When KNaPH [No. 156] is calculated with MACE-MPA-0 (machine-learned potential), the bulk modulus is 20 GPa.
When TiAl6 [C2/m] is calculated with hybrid DFT (HSE06), the density of states within about 0.2 eV of the Fermi level is 0.509 states/eV per atom.
We ran DFT (PBEsol) on ordered Sr0.5Ca1.5Si [No. 26] and found that its volume is 28.1 Å³ per atom.
When the (110) surface of Hf4ZrC5 [I4/mmm] (9.2 Å film) is calculated with DFT (r2SCAN), the mean distance to the nearest neighbour is 2.276 Å, the distance between the film's outermost nuclei is 7.001 Å and the shortest distance between two atoms is 2.226 Å.
When Sr2GaNbO6 [I4/m] is calculated with MACE-MPA-0 (machine-learned potential) (remark: without LO-TO splitting), the highest zone-center phonon frequency is 762 cm⁻¹.
When IrPt2Ni9 [No. 123] is calculated with DFT (PBEsol), the density of states within about 0.4 eV of the Fermi level is 1.589 states/eV per atom, the spin polarisation near the Fermi level is -34.93 % and the largest spin moment on one atom is 0.653 μB.
When LaPd2GaGe [No. 129] is calculated with hybrid DFT (HSE06), the density of states within about 0.2 eV of the Fermi level is 0.524 states/eV per atom.
We ran DFT (PBEsol) on a (110) slab of Ta3MoSi2 [No. 42] (4.3 Å film) and found that its density of states within about 0.2 eV of the Fermi level is 0.717 states/eV per atom.
We ran r2SCAN+rVV10 on iron incorporated on the copper sublattice (FeCu) in L12-ordered Au3Cu (1 in 8) and found that its density of states within about 0.4 eV of the Fermi level is 0.354 states/eV per atom, its spin polarisation near the Fermi level is -21.08 %, its net spin moment of the cell is 3.335 μB and its largest spin moment on one atom is 3.372 μB.
When a (100) slab of Zr8Au [No. 139] (14.3 Å film) is calculated with HISS (remark: doubtful: it includes the strain energy of another functional's geometry), the surface energy is 1.88 J/m².
We ran DFT (r2SCAN) on lead incorporated on the silver sublattice (PbAg) in AgNi2AsO6 [No. 146] (1 in 4) and found that its lattice constant a is 5.049 Å, its mean distance from the doped site to its 6 nearest neighbours is 2.218 Å and its change in volume per atom is 1.508 %.
We ran hybrid DFT (HSE06) on a (010) slab of Pd3Au4 [No. 71] (5.9 Å film) and found that its calculated band gap is 0.00 eV.